First-principles data

hexagonal ZnO [P6_3mc] (wurtzite-type, stretched along [10-10] with transverse and shear stresses relaxed to zero) was studied in r2SCAN meta-GGA, where its true stress in tension at 13.8% strain equals 17.6 GPa, its true stress in tension at 14.5% strain equals 17.9 GPa and its true stress in tension at 15% strain equals 17.7 GPa. Within ωB97M-V//ωB97X-D3(BJ), gaseous CH2Cl2 (name: dichloromethane) is found to have a Cl 3p weight in the excess-electron MO of the fragmented anion of 92 %, a C 2p weight in the excess-electron MO of the fragmented anion of 7 % and a square root of the mean-square radius of the fragmented anion's excess-electron orbital of 1.7 Å. Within transition-state theory on rev-vdW-DF2//r²SCAN+rVV10, the reaction HfCl4 → HfCl3* + Cl* at a full inhibitor layer of HCOOH (bound by HCOOH → CHO2* + ½ H2; 7.6 per nm²), less one molecule per cell, on bare Ru(0001) slab (10 Pa gas pressure, 1.57 nm² cell) (remark: not checked against measurements; a lower path may exist; from a constrained structure, not a true saddle; the inhibitors move aside, over an unknown barrier; the top may be a constrained point on the way into the layer; with estimated vibrations) is found to have a lg(k/s⁻¹) for the reaction starting from the adsorbed state, 250 °C of -4.2. Within LAK on r²SCAN geometries, an O atom (bonded to 4 Zn; 3.18 Å from the defect) at an O vacancy holding one H (charge +1; as H on metal; the missing O was bonded to 4 Zn; nearest metals Zn at 2.0 Å, Zn at 2.0 Å, Zn at 2.0 Å, Zn at 3.0 Å and Zn at 3.4 Å) in non-crystalline In–Ga–Zn oxide with [In]:[Ga]:[Zn] = 1:1:4 (remark: such values missed their lab check; a learned potential made the glass) is found to have a ¹⁷O quadrupolar coupling constant C_Q of -1.76 MHz. Within r²SCAN+rVV10, the reaction O-H* + Ru(EtCp)(dmpd) → O-Ru(EtCp)* + Hdmpd (first ligand exchange; dmpd = 2,4-dimethylpentadienyl) on hydroxylated α-Al2O3(0001) with 15.3 bridging OH/nm² (1.37 nm² simulation cell) (remark: not checked against measurements; includes a rearrangement after desorption) is found to have a desorption energy E_des (gaseous product) of -0.25 eV. Within r2SCAN meta-GGA, a Ga atom (bonded to 4 O; 3.28 Å from the defect) at an O vacancy holding two H (charge 0; as two H on metals; the missing O was bonded to 3 In; nearest metals In at 1.9 Å, In at 2.2 Å, In at 2.3 Å, Zn at 2.9 Å and Zn at 3.2 Å) in non-crystalline In–Ga–Zn oxide with [In]:[Ga]:[Zn] = 4:2:3 (remark: such values missed their lab check; a learned potential made the glass; the sign means little, as η is near 1) is found to have a C_Q(⁷¹Ga) of -16.9 MHz and a ηQ of 0.99. Within r²SCAN+rVV10, a Zr atom (bonded to 4 N, and to O and Ir of the surface) of intact adsorbed Zr(NMe2)4 on p(2×2)-O/Ir(111) (0.25 ML, fcc hollow) (areal coverage of 0.98 per square nanometer) is found to have a distance from Zr to its nearest bonded N neighbour of 2.06 Å, a distance from Zr to its farthest bonded N neighbor of 2.43 Å, a zirconium–oxygen bond distance to the surface of 2.26 Å, a zirconium–iridium bond distance to the surface of 2.79 Å and a height along the surface normal, measured from the adsorbate-free slab's topmost heavy atom of 1.5 Å. A Zn atom (bonded to 4 O at 1.91 to 2.32 Å) in low-density a-InGaZnO4 (ρ = 4.75 g/cm³) (melt-quench model no. 3, without defects) was studied in LAK on r²SCAN geometries (remark: such values missed their lab check; a learned potential made the glass), where its electric quadrupole interaction constant C_Q(⁶⁷Zn) equals 35.4 MHz.